First-principles data

Task: estimate the r2SCAN meta-GGA result for Au1 Hf1 Mg2 (F-43m).
Answer: calculated Eg 0.00 eV

Task: estimate the r²SCAN+rVV10 result for C1 Ge1 Si6 Sn4 (C2).
Answer: calculated Eg 0.00 eV